When the Be(Ga)–F(N) pair in GaN (charge +1, Cs symmetry, local vibrational mode: the highest of 5) is calculated with HSE06 at r2SCAN's lattice, the mode frequency (harmonic) is 801 cm^-1.
We ran rev-vdW-DF2 on the band of the antisymmetric Ru-C stretch of CH bonded to two C and Ru (the lower in wavenumber of 2 such; 3 modes per cell) at the reacting site after the step RuCp2 → C10H9Ru* + H* (RuCp2 dissociates at a C-H bond of a ring) on Ru(0001), with a quarter layer of O in hcp hollows (2×2) (1.0 nm² cell) (remark: such values missed their lab check in r2SCAN+rVV10; the product may have lower forms) and found that its intensity-weighted harmonic frequency ΣI_iω_i/ΣI_i is 396 cm^-1.